Calculated properties

At the HSE06 level, an O vacancy with added 2 F near the interface of Si4O5N2 on Si(001) (at a depth of 0.3 Å in amorphous Si4O5N2 from interface 1) (remark: one site in one model; not checked against measurements) shows a binding energy (positive if bound) relative to 2 separate atoms of interstitial F 4.7 Å into the amorphous Si4O5N2 (Fermi level at the VBM of Si) of 3.94 eV, a binding energy (positive if bound) relative to 2 separate atoms of interstitial F 4.7 Å into the amorphous Si4O5N2 (Fermi level at mid-gap of Si) of 2.81 eV and a binding energy (positive if bound) relative to 2 separate atoms of interstitial F 4.7 Å into the amorphous Si4O5N2 (Fermi level at the CBM of Si) of 1.68 eV.